DFT results

Q: What does LAK on r2SCAN geometries give for a Ga atom (bonded to 4 O; 2.46 Å from the defect) at an O vacancy holding two H (charge +2; as one H on metal and a hydroxyl; the missing O was bonded to 2 In, 1 Ga and 1 Zn; nearest metals Ga at 1.9 Å, Zn at 2.1 Å, In at 2.3 Å, In at 2.5 Å and Zn at 3.3 Å) in InGaZnO₄ (amorphous, quench rate = 3 K/ps) (remark: such values missed their lab check; a learned potential made the glass)?
A: The NQCC C_Q for Ga-71 is 19.3 MHz.